When a (11-20)-oriented surface of IrNiSrZn [R3m] (4.2 Å film) is calculated with GAM, the theoretical E_gap is 0.00 eV.